SiH3CH3* → SiH2CH3* + H* on the Si-terminated CoSi2(111) surface with 5.4 CH3/nm² preadsorbed, lateral cell area: 1.12 nm²
functional: RPBE//rev-vdW-DF2
remark: the surface itself rearranges; DFT didn't follow the whole path; it binds differently on the clean surface
energy of the transition state less that on the clean surface, both relative to the gas: 0.31 eV

amorphous GaZnO_x (Ga/Zn = 1/1), Ga atom (with a share of the trapped electrons; neighbours O at 1.85, 1.97 and 2.00 Å; nearest metal Zn at 2.40 Å; 1.68 Å from the defect) at an O vacancy (charge 0; the missing O was bonded to 2 Ga and 1 Zn; nearest metals Zn at 1.4 Å, Ga at 1.7 Å, Ga at 3.0 Å, Ga at 3.1 Å and Ga at 3.4 Å)
functional: HSE06 ΔSCF on r²SCAN geometries
remark: not checked against measurements; a learned potential made the glass
core-level Ga 2p binding-energy shift (relative to its element's mean in the defect-free film): -0.84 eV

gas-phase proton-transfer reaction MoO2(OH)Cl + H2O → MoO2(OH)2 + HCl
functional: transition-state theory with Eckart tunneling on CCSD(T)//ωB97X-D3(BJ)
remark: the same calculation in ωB97M-V missed its lab check on rates; its basis overbinds saddles with such heavy atoms, so the barrier is probably too low
log10 of the rate constant in cm³ molecule⁻¹ s⁻¹ (100 °C, high-pressure limit): -20.4
log10 of the rate constant in cm³ molecule⁻¹ s⁻¹ (200 °C, high-pressure limit): -19.0
log10 of the rate constant in cm³ molecule⁻¹ s⁻¹ (300 °C, high-pressure limit): -18.1
log10 of the rate constant in cm³ molecule⁻¹ s⁻¹ (400 °C, high-pressure limit): -17.4

amorphous Al2O3 with 7.2 OH/nm², reaction O-H* + Si2Cl6 → O-Si(SiCl3)Cl2* + HCl (first ligand exchange; SiCl3 = trichlorosilyl), lateral cell area of 1.11 nm²
functional: r²SCAN+rVV10
remark: one patch of a glass that a learned potential made; other bonds change too
zero-point correction to the activation barrier (from the adsorbed state): -0.08 eV
zero-point correction to the transition-state energy (relative to the separated reactants): -0.02 eV
zero-point correction to the adsorption energy before reaction: 0.06 eV
zero-point correction to the reaction energy (from the separated reactants to the separated products): -0.09 eV